the reaction RuCl2(CO)3(g) + 2 SiH(CH3)3(g) → Ru(s) + 2 SiCl(CH3)3(g) + 3 CO(g) + H2(g); ωB97M(2) with measured sublimation enthalpies (remark: the same calculation in ωB97M-V missed its lab check); reaction enthalpy at 298 K: -0.78 eV
reaction 2/3 Al(CH3)3(g) + MoI4(g) → Mo(s) + 2/3 AlI3(g) + 2 CH3I(g); CCSD(T) with measured sublimation enthalpies; reaction enthalpy at 298 K: -1.68 eV
the reaction Rh(C2H4)2(acac)(g) + 7 HCOOH(g) → Rh(s) + 16 CO(g) + 29/2 H2(g), acac: acetylacetonate; ωB97M-V with measured sublimation enthalpies (remark: this method missed its lab check); reaction enthalpy at 298 K: 12.29 eV